formula & space group & theory & remark & E$_{form}$ [eV atom⁻¹] \\
\hline
hexagonal SrCuSi & P6$_3$/mmc & BEEF-vdW & - & -0.34 \\
cubic ordered PdIn$_{0.5}$Al$_{0.5}$ & Fm-3m & TPSS & - & -0.65 \\
hexagonal LuIr$_3$B$_2$ & P6/mmm & MACE-MPA-0 (machine-learned potential) & - & -0.70 \\
Ta3MoSiP3 & Amm2 & hybrid DFT (HSE06) & doubtful: it includes the strain energy of another functional's geometry & -0.82 \\
hexagonal SrCdOSe & P6$_3$mc & MACE-MPA-0 (machine-learned potential) & - & -1.73 \\
tetragonal ordered Mg$_{0.75}$Cd$_{0.125}$Zn$_{0.125}$Se & P4/mmm & DFT (r2SCAN) & - & -1.23 \\
triclinic Li$_2$CdSiSeS$_2$Te & P1 & DFT (PBEsol) & - & -0.81 \\
tetragonal Mg$_2$ScZrAu$_2$Ag$_2$ & P-4m2 & PET-OMat-S (machine-learned potential) & - & -0.47 \\
Sc2Au2CuAg & I4/mmm & r2SCAN+SOC & - & -0.61 \\
rhombohedral LiInS$_2$ & R-3m & hybrid DFT (HSE06) & - & -0.99 \\
tetragonal LaYSbN$_2$ & I4mm & hybrid DFT (HSE06) & doubtful: it includes the strain energy of another functional's geometry & -0.72 \\
tetragonal ordered In$_{0.2}$Ga$_{0.4}$Al$_{0.4}$Sb & I-4m2 & DFT (PBEsol) & - & -0.09 \\
tetragonal Cs$_2$GaCl$_5$ & I4mm & AM05 & - & -1.58 \\
monoclinic MgHfSiO$_5$ & C2/c & DFT (PBEsol) & - & -3.05 \\
orthorhombic Na$_2$Ag$_2$TiSe$_4$ & C222 & DFT (LDA) & doubtful: it includes the strain energy of another functional's geometry & -0.72 \\
Hf4C3O & Cmmm & vdW-DF & - & -1.55 \\